Computed values

Cr$_{i}$ migration in Mo$_{2}$N [I4$_{1}$/amd, No. 141] was studied in optB86b-vdW on r2SCAN geometries (remark: not checked against measurements; the host's order may not be its lowest; the perfect host can distort, which makes this less sure), where its migration energy along [001] equals 0.19 eV, its barrier to long-range 3D migration equals 0.31 eV and its highest saddle-point energy along the Cr diffusion path relative to bulk Cr equals 4.59 eV.
Within rev-vdW-DF2, Zr(cyclo[C(CH2)CHCHCHCH]) adsorbed on Al-terminated D023-ZrAl3(110) is found to have a Bader charge on the adsorbate (net) of 0.30 e, a Δφ on adsorption at 1.47 nm² per adsorbate of -0.22 eV and a maximum harmonic vibrational wavenumber of the adsorbate of 3150 cm^-1.
Zn/Zn(0001), single adatom at an A-type step was studied in r2SCAN+rVV10 (remark: this method missed its lab check on metal adatoms), where its adsorption energy of the adatom attached to the step from the lower terrace, free-atom reference (negative = bound) equals -1.428 eV.
gaseous HfCp(OH)2 (name: (cyclopentadienyl)dihydroxohafnium) was studied in binary-encounter-Bethe (BEB) theory on G0W0 levels//ωB97X-D3(BJ) (remark: not checked against measurements), where its electron-impact total ionization cross section (TICS) at 8 eV equals 0.634 Å², its electron-impact total ionization cross section (TICS) at 10 eV equals 1.41 Å², its electron-impact total ionization cross section (TICS) at 12 eV equals 2.57 Å², its electron-impact total ionization cross section (TICS) at 15 eV equals 5.11 Å², its electron-impact total ionization cross section (TICS) at 20 eV equals 9.54 Å² and its electron-impact total ionization cross section (TICS) at 30 eV equals 15.7 Å².
A Hf atom (bonded to 6 O at 2.03 to 2.22 Å; 4.9 Å from the defect's centre; 3.2 Å into the amorphous HfO2 from the interface) at interstitial O (charge 0; 0.7 Å into the amorphous SiO2 from the interface) in a stack of amorphous SiO$_{2}$ capped with amorphous HfO$_{2}$ was studied in HSE06 ΔSCF (remark: atoms' shifts narrowly missed their lab check; one small model of the interface; includes a wider rearrangement of the stack; atoms move off their sites; the frozen core made Hf's shifts 21% too large in test molecules), where its E$_{B}$(Hf 4f, with defect) − E$_{B}$(Hf 4f, same atom without defect) equals -0.04 eV.
Ir(acac)(CO)$_{2}$ coadsorbed with preadsorbed Zn (15.5 per nm²) on Ir(111) (1.61 nm² cell, acac: acetylacetonate) was studied in rev-vdW-DF2 (remark: this method missed its lab check on clean surfaces; it binds differently on the clean surface), where its weakening of adsorption relative to the clean surface (positive if weaker) equals 2.12 eV.
Within harmonic transition-state theory on rev-vdW-DF2, the reaction Rh(acac)(cod)* + O* → Rh(acac)* + cyclo[CH(O)CH2CH2CHCHCH2CH2CH]* on Rh(100) (acac: acetylacetonate, cod: 1,5-cyclooctadiene) (remark: this method missed its lab check on barriers; close to its periodic image, so may depend on the cell's size; only an estimate, as no saddle converged) is found to have a log10 of the forward rate constant in s⁻¹ at 200 °C, per site at unit coverages of -10.6, a log10 of the forward rate constant in s⁻¹ at 300 °C, per site at unit coverages of -6.5, a log10 of the forward rate constant in s⁻¹ at 400 °C, per site at unit coverages of -3.6 and a log10 of the reverse rate coefficient in s⁻¹ per surface site at 300 °C, for unit coverages of the reacting species of -3.0.
Ge on La's site in hexagonal La2O3 [P-3m1] (net spin 0 μB at charge -1 and 1 μB at charge -2) was studied in r2SCAN meta-GGA (remark: one charge is never the lowest (negative U); one vibration describes it poorly; the host also self-traps holes; from an extrapolated curve; such barriers missed their lab check, and real ones can be far lower), where its ΔE$_{b}$ for h⁺ capture (Marcus), initial charge state -2 equals 0.76 eV.
gaseous In(NMe3) (name: (trimethylamine)indium) was studied in binary-encounter-Bethe (BEB) theory on G0W0 levels//ωB97X-D3(BJ) (remark: not checked against measurements), where its Maxwell-averaged electron ionisation rate coefficient ⟨σv⟩ at T$_{e}$ = 2 eV equals 5.3e-15 m³/s, its Maxwell-averaged electron ionisation rate coefficient ⟨σv⟩ at T$_{e}$ = 3 eV equals 1.6e-14 m³/s, its Maxwell-averaged electron ionisation rate coefficient ⟨σv⟩ at T$_{e}$ = 5 eV equals 5.1e-14 m³/s and its Maxwell-averaged electron ionisation rate coefficient ⟨σv⟩ at T$_{e}$ = 10 eV equals 1.6e-13 m³/s.
Within HSE06 hybrid DFT, wz-ZnO:Na,Y with 16.7% Na and 16.7% Y as percentages of all cation sites (stress-free, Zn$_{32}$Na$_{8}$Y$_{8}$O$_{48}$ SQS supercell, one configuration) (remark: not checked against measurements) is found to have an a-axis length of 3.418 Å and a c lattice parameter of 5.202 Å.
Random substitution of tungsten by magnesium in W [Im$\bar{3}$m, No. 229] (3.0 for every 100 atomic sites of the perfect crystal) was studied in DFT (PBEsol), where its r.m.s. atomic displacement √⟨u²⟩ relative to the lattice sites equals 0.02 Å and its maximum principal strain across cells, referenced to the volume-matched perfect crystal, with an uncertainty of up to 2 percentage points equals 0.1 %.
Pt(CH$_{3}$)$_{2}$(cod)(g) + TiCl$_{4}$(g) → Pt(CH$_{3}$)(cod)Cl(g) + Ti(CH$_{3}$)Cl$_{3}$(g) (cod: 1,5-cyclooctadiene) was studied in ωB97M-V//ωB97X-D3(BJ) (remark: not checked against measurements), where its ΔH‡ (298 K, singlet path, vs. separated reactants) equals 58.5 kJ mol⁻¹.